1. B3 AlSb, beryllium replacing aluminum, q = -1, n_def = 1 × 10²⁰ cm⁻³, no scattering by free carriers: HSE06 (partly with r2SCAN force constants) + T-matrix and Boltzmann transport (remark: the same calculation in r2SCAN missed its lab check on dopants that give free carriers; the defect's scattering is probably a little low) lattice thermal conductivity at room temperature with defect scattering from force-constant changes only 54.9 W/(m K)
2. zincblende AsIn (F4̄3m), carbon replacing arsenic, q = -1, no scattering by free electrons or holes: r2SCAN + T-matrix and Boltzmann transport (remark: this method missed its lab check on dopants that give free carriers; the defect's scattering is probably a little low; the host's gap nearly or wholly closes in this functional) phononic thermal conductivity at room temperature with 1 × 10¹⁷ defects per cubic centimeter 24.2 W/(m K), phonon thermal conductivity at room temperature and a defect density of 1 × 10¹⁸ cm⁻³ 24.1 W/(m K), phonon thermal conductivity at room temperature and a defect density of 1 × 10¹⁹ cm⁻³ 23.1 W/(m K), lattice contribution to the thermal conductivity at room temperature with 1 × 10²⁰ defects per cm³ 17.9 W/(m K), lattice part of the thermal conductivity at room temperature with 1 × 10²¹ defects per cm³ 9.06 W/(m K)
3. alpha-Al2O3 (R-3c), Y on Al's site, neutral, averaged over directions: PBEsol (partly with r2SCAN force constants) + T-matrix and Boltzmann transport (remark: the same calculation in r2SCAN missed its lab check) phononic thermal conductivity at room temperature with 1 × 10¹⁷ defects per cubic centimeter 36.4 W/(m K), phonon thermal conductivity at room temperature and a defect density of 1 × 10¹⁸ cm⁻³ 36.2 W/(m K), phonon thermal conductivity at room temperature and a defect density of 1 × 10¹⁹ cm⁻³ 34.3 W/(m K), lattice contribution to the thermal conductivity at room temperature with 1 × 10²⁰ defects per cm³ 26.3 W/(m K), lattice part of the thermal conductivity at room temperature with 1 × 10²¹ defects per cm³ 12.9 W/(m K)
4. 4H-CSi (P6₃mc), platinum replacing silicon, 4H phase, 1×10²⁰ cm⁻³ defects on Si h sites, charge state +2, without free-carrier scattering, orientationally averaged: r2SCAN + T-matrix and Boltzmann transport (remark: this method missed its lab check on dopants that give free carriers) κ_L (300 K, defect mass perturbation only) 137 W/(m K)
5. zinc-blende AlP (F-43m), C on Al's site, charge +1, no free-carrier scattering, 1e20 defects/cm³: r2SCAN + T-matrix and Boltzmann transport (remark: this method missed its lab check on dopants that give free carriers) κ_L (300 K, defect mass perturbation only) 92.2 W/(m K)
6. 3C-GaP, tungsten replacing gallium, q = -1, n_def = 1 × 10²⁰ cm⁻³, no scattering by free carriers: PBEsol (partly with r2SCAN force constants) + T-matrix and Boltzmann transport (remark: the same calculation in r2SCAN missed its lab check on dopants that give free carriers; from a small supercell, whose images affect the defect strongly) κ_L (300 K, defect mass perturbation only) 35.7 W/(m K)
7. beta-N₄Si₃, tantalum replacing silicon, charge state +1, free-carrier scattering neglected, directionally averaged: PBEsol (partly with r2SCAN force constants) + T-matrix and Boltzmann transport (remark: the same calculation in r2SCAN missed its lab check on dopants that give free carriers; the defect's scattering is probably a little low; rough, as it's largely extrapolated to long waves; this method makes the pure crystal's conductivity far too high) lattice part of the thermal conductivity at room temperature with 1 × 10²¹ defects per cm³ 15.0 W/(m K)
8. monoclinic HfO₂, niobium replacing hafnium, defects of charge +1 at 1×10²⁰ cm⁻³, no scattering by free electrons or holes, mean over crystal directions: r2SCAN + T-matrix and Boltzmann transport (remark: this method missed its lab check on dopants that give free carriers; the defect's scattering is probably a little low; the host's anharmonic force constants fit less well than usual) κ_lat at room temperature with boundary scattering (L = 20 nm) 5.17 W/(m K), κ_lat at room temperature with boundary scattering (L = 100 nm) 8.04 W/(m K), κ_lat at room temperature with boundary scattering (L = 1000 nm) 11.1 W/(m K)